| compound | system | theory | remark | ¹⁷O quadrupolar coupling constant C_Q [MHz] | EFG asymmetry parameter η |
|---|---|---|---|---|---|
| amorphous In-Ga oxide (In:Ga = 1:2) | O atom (bonded to 1 In and 2 Ga; 3.64 Å from the defect) at interstitial H (charge -1; as a hydroxyl; nearest metals Ga at 2.4 Å, Ga at 2.5 Å, Ga at 2.5 Å, In at 2.9 Å and Ga at 3.2 Å) | r²SCAN | such values missed their lab check; a learned potential made the glass; metals trap two of the electrons, and in HSE06 such forms are almost never as stable as charge +1 | 5.56 | 0.54 |